DFT results

NaCoGeO₄ (Cmc2₁) was studied in r2SCAN meta-GGA, where its calculated direct band gap equals 1.50 eV.

Within r2SCAN meta-GGA, Li₃Cu₃V₂O₈ (Pm) is found to have a calculated bandgap of 1.33 eV.

PSI₃ (P2₁/m) was studied in r2SCAN+rVV10, where its calculated direct band gap equals 1.60 eV.

Within r2SCAN+U, MnThI₆ (R3̄) is found to have an average volume per atom of 41.7 Å3/atom.